DFT results

cubic Laves phase HfMo2, hafnium-site titanium, 1 in every 8 substituted | r²SCAN | DOS near EF (about ±0.4 eV): 0.526 states/eV per atom
ordered Hf0.5Zr0.5N (space group P4/mmm), (110)-oriented surface, 6.8 Å thick film | GGA-PBE | DOS near EF (about ±0.2 eV): 0.378 states/eV per atom
alpha-silver gallate (space group R-3m), oxygen-site sulfur, 1 in every 14 substituted | r2SCAN+rVV10 (remark: doubtful: it includes the strain energy of another functional's geometry) | substitutional energy: 2.93 eV
fcc lanthanum metal (space group Fm-3m) | WC+SOC | DOS near EF (about ±0.2 eV): 1.941 states/eV per atom | mean magnitude of the group velocity on the Fermi surface: 3.907 10⁵ m/s
GeSSe, two-dimensional structure | revPBE+D3 | computed electronic gap between occupied and empty levels: 0.187 eV
Hg2ZnS2Se (space group P3m1), (11-20)-oriented surface, 8.3 Å thick film | r2SCAN+D3(BJ)-ATM (remark: doubtful: it includes the strain energy of another functional's geometry) | surface energy σ: 0.29 J m⁻²
C (space group Fmmm), sheet, 2 layers | rev-vdW-DF2 (remark: doubtful) | vacuum work function: 4.45 eV [measured: C (graphene): work function = 4.52 eV (monolayer, undoped transferred graphene film)]
ordered Sn0.375Ge0.625 (space group P-43m) | SevenNet-l3i5 (machine-learned potential) | mixing enthalpy (reference states: Ge and Sn, both in space group Fd-3m): 12.53 meV atom⁻¹